Simulation summary

At the r2SCAN level, a Ga atom (bonded to 4 O; 3.21 Å from the defect) at interstitial H (charge -1; as a hydroxyl; nearest metals Zn at 2.5 Å, In at 2.5 Å, In at 2.7 Å, Zn at 2.7 Å and Zn at 2.8 Å) in melt-quenched amorphous InGaZnO₄ (quench rate 270 K/ps) (remark: such values missed their lab check; a learned potential made the glass; the structure isn't a minimum in HSE06; it may ionize in a larger cell; metals trap two of the electrons, and in HSE06 such forms are almost never as stable as charge +1; includes a lasting rearrangement of the glass) shows a NQCC C_Q for Ga-71 of 19.6 MHz and an electric-field-gradient (EFG) asymmetry η of 0.50.